Computed values

Ge5Si3 in #156, +2% (0001) biaxial strain by AM05 -> ΔE vs. the undeformed cell 9.841 meV atom⁻¹, mean in-plane stress σ_∥ (positive = tensile) 3.441 GPa
S3SeSn2, isolated sheet, in-plane ε_xx = ε_yy = +0.75% by DFT (PBE) -> ΔE vs. the undeformed cell 1.158 meV atom⁻¹, mean in-plane 2D stress (positive = tensile) 0.600 N/m
AlGaO6Sc2 in #8, -2.4% (010) biaxial strain by DFT (PBE) -> ΔE vs. the undeformed cell 15.07 meV atom⁻¹, mean in-plane stress σ_∥ (positive = tensile) -8.710 GPa
O4SiSn in #7, +3% [010] uniaxial strain by PET-MAD-S 1.6 (machine-learned potential) -> ΔE vs. the undeformed cell 1.148 meV atom⁻¹, uniaxial normal stress (compression negative) 0.791 GPa
Na3ClI2 in P-3m1, +3% biaxial strain in the (0001) plane by DFT (PBE) -> ΔE vs. the undeformed cell 4.311 meV atom⁻¹, mean in-plane stress σ_∥ (positive = tensile) 0.837 GPa
Al5As5Ga2P2 in #160, -4.5% [1-100] uniaxial strain by PET-MAD-S 1.6 (machine-learned potential) -> ΔE vs. the undeformed cell 15.85 meV atom⁻¹, uniaxial normal stress (compression negative) -5.047 GPa
Cl6Cs2CuSc in #164, -0.5% (11-20) biaxial strain by DFT (PBEsol) -> ΔE vs. the undeformed cell 0.321 meV atom⁻¹, mean in-plane stress σ_∥ (positive = tensile) -0.213 GPa
In3P2Sb in #156, +2% (0001) biaxial strain by DFT-LDA -> ΔE vs. the undeformed cell 8.147 meV atom⁻¹, mean in-plane stress σ_∥ (positive = tensile) 2.274 GPa
zinc germanium nitride in #156, +1.6% [11-20] uniaxial strain by DFT-LDA -> ΔE vs. the undeformed cell 1.878 meV atom⁻¹, uniaxial normal stress (compression negative) 3.317 GPa
Mo7Ti in #12, -1% [001] uniaxial strain by EAM (force field) -> ΔE vs. the undeformed cell 1.384 meV atom⁻¹, uniaxial normal stress (compression negative) -2.879 GPa
Pa3Sb4 in #220, +0.5% [110] uniaxial strain by MACE-MPA-0 (machine-learned potential) -> ΔE vs. the undeformed cell 0.207 meV atom⁻¹, uniaxial normal stress (compression negative) 0.493 GPa
GaIn3SSe3 in #156, (0001) biaxial strain, ε_∥ = +2.4%, ε_⊥ = 0 by PBE+D3(BJ) -> ΔE vs. the undeformed cell 8.797 meV atom⁻¹, mean in-plane stress σ_∥ (positive = tensile) 2.027 GPa
HfO8TiZr2 in #21, applied [010]–[100] shear of +4.5% by rev-vdW-DF2 -> ΔE vs. the undeformed cell 2.117 meV atom⁻¹, shear component of the stress tensor 1.154 GPa
Co4NiAl5 in P4/m, -3.6% biaxial strain in the (001) plane, other dimensions held by DFT (PBEsol) (remark: doubtful) -> ΔE vs. the undeformed cell 42.08 meV atom⁻¹, mean in-plane stress σ_∥ (positive = tensile) -17.59 GPa
GaBP2 in P-4m2, -1% biaxial strain in the (001) plane by DFT (PBEsol) -> ΔE vs. the undeformed cell 2.208 meV atom⁻¹, mean in-plane stress σ_∥ (positive = tensile) -2.318 GPa
B1 barium telluride, -4.5% [111] uniaxial strain by PBE+D3(BJ) -> ΔE vs. the undeformed cell 7.319 meV atom⁻¹, uniaxial normal stress (compression negative) -1.129 GPa